Simulation summary

| compound | symmetry | case | functional | remark | result |
|---|---|---|---|---|---|
| gaseous AsCl(hmds) | - | name: (bis(trimethylsilyl)amido)chloroarsenic | ωB97M-V//ωB97X-D3(BJ) | not checked against measurements | adiabatic ionization energy 6.72 eV |
| indium gallium oxide (amorphous, 1 In per 1 Ga) | - | O atom (bonded to 1 In and 2 Ga at 1.88 to 2.26 Å) (the higher in coupling of 2 such), undefected host, quenched structure no. 5 | LAK on r2SCAN geometries | such values missed their lab check; a learned potential made the glass | oxygen-17 quadrupolar coupling C_Q 4.82 MHz |
| unfunctionalized RuAl(110) | - | ordered monolayer of the carboxylic acid C9H18O2 (R-COOH → RCOO* + ½ H2, R = octyl), molecules packed at 5.32 per nm², 2 to a cell | BEEF-vdW on rev-vdW-DF2 geometries | this kind of calculation missed its lab check; r2SCAN+rVV10's magnetism here may be an artefact; such changes were mostly too negative | ΔWF upon coating -1.28 eV |
| zircon-type hafnium(IV) silicate | - | Ti-on-Hf substitution complexed with a B-on-Si substitution, charge 0, spin 1/2, about Cs symmetry, nucleus: Si with 4 O at 1.62 to 1.64 Å, 3.14 Å from the atom with the most spin | HSE06 hybrid DFT | a lower, rearranged state exists; the isotropic part lacks core polarization | eigenvalue of A(²⁹Si) closest to zero 0.63 MHz; intermediate-magnitude principal value of the ²⁹Si hyperfine tensor 1.71 MHz; ²⁹Si principal hyperfine coupling constant of largest magnitude 1.98 MHz |
| monoclinic HfO2 | P21/c | Si on Hf's site next to Si on Hf's site, charge -1, spin 1/2, about C1 symmetry, nucleus: Hf with 7 O at 2.04 to 2.23 Å, 3.46 Å from the atom with the most spin | r2SCAN on HSE06 geometries | this charge is never the stable one; the isotropic part lacks core polarization | isotropic hyperfine coupling constant of ¹⁷⁷Hf 11.1 MHz; ¹⁷⁷Hf anisotropic hyperfine parameter b (A∥ = a + 2b) 0.76 MHz |
| amorphous Ga-Zn oxide (Ga:Zn = 1:1) | - | Ga atom (with a share of the trapped electrons; neighbours O at 1.85, 1.96 and 2.31 Å; nearest metal Zn at 2.47 Å; 2.63 Å from the defect) at an O vacancy holding one H (charge -1; as H on metal; the missing O was bonded to 2 Ga and 1 Zn; nearest metals Ga at 1.9 Å, Zn at 2.1 Å, Ga at 2.6 Å, Zn at 3.0 Å and Zn at 3.1 Å) | r2SCAN meta-GGA | a learned potential made the glass; metals trap two of the electrons | s-electron gain inside the atomic sphere vs. the same atom with no defect 0.20 |
| zinc-blende GaAs | F-43m | Os on Ga's site, charge +1, atom: As with 1 Os at 2.37 Å and 3 Ga at 2.50 Å, 2.4 Å from the defect | HSE06 ΔSCF on r2SCAN geometries | such values missed their lab check; one k-point can split like atoms by about 0.3 eV | As 3d core-electron binding energy shift (ΔCEBE) relative to the pristine lattice 0.41 eV |
| amorphous 3:2:1 indium-gallium-zinc oxide | - | Zn atom (bonded to 5 O; 3.54 Å from the defect) at an O vacancy holding one H (charge +1; as H on metal; the missing O was bonded to 1 In and 2 Ga; nearest metals Ga at 1.7 Å, Ga at 2.1 Å, In at 2.5 Å, Ga at 3.0 Å and Zn at 3.6 Å) | r2SCAN meta-GGA | such values missed their lab check; a learned potential made the glass | ⁶⁷Zn C_Q 26.0 MHz; asymmetry ηQ of the quadrupole coupling tensor 0.68 |
| SiC | P63mc | interstitial B at the C core of the basal 30° Shockley partial, 4H polytype, Burgers vector 1/3⟨1-100⟩, line along ⟨11-20⟩, glide plane (0001), core structure: glide set, with its core atoms paired along the line, one defect per 12.3 Å of line | r2SCAN meta-GGA | this method missed its lab check in Si | binding energy to the dislocation in charge state +1 (positive = attractive) 5.24 eV; binding energy to the dislocation in charge state 0 (positive = attractive) 5.80 eV; binding energy to the dislocation in charge state -1 (positive = attractive) 6.23 eV |
| bare β-Ga2O3 (010) surface | - | F atom (bonded to C; F-C 1.33 Å; one of 3 alike) of intact adsorbed hexafluoroacetylacetone (enol), surface coverage 0.73 nm⁻² | HSE06 ΔSCF on r2SCAN+rVV10 geometries | not checked against measurements; the surface is metastable, as it has a lower form; at best metastable, as a reacted form is lower; a bond of the surface opens | core-level F 1s binding-energy shift (relative to F bonded to C in gaseous Hhfac, F-C 1.35 Å) -0.67 eV |
| hexagonal La2O3 | P-3m1 | Hf on La's site next to Zr on La's site, charge +1, spin 1/2, about Cs symmetry, nucleus: La with 7 O at 2.39 to 2.65 Å, 4.0 Å from the atom with the most spin, mean of 2 alike | r2SCAN on HSE06 geometries | this charge is never the stable one | integrated spin magnetization in the atom's Voronoi volume 0.007 electrons |
| O interstitial near the amorphous Al2O3/amorphous InGaZnO4 interface | - | 1.5 Å inside amorphous InGaZnO4 from interface 2, 1×Al + 1×O bonding in charge state 0, 1×Al + 2×In in charge state -2 | HSE06 hybrid DFT | one site in one model; includes a wider rearrangement of the stack; not converged with the cell's size; this method missed its lab check; includes rebonding | offset ΔQ of the potential energy minima in the configuration coordinate diagram, 0/-2 18.0 amu^½ Å |